Calculated properties

Tc2ZnSi3 (space group Amm2) | DFT (r2SCAN) | computed gap's slope with the logarithm of the volume: 1.90 eV | gap's slope with pressure: -8.7 meV per GPa | computed least direct gap's slope with the logarithm of the volume: 0.22 eV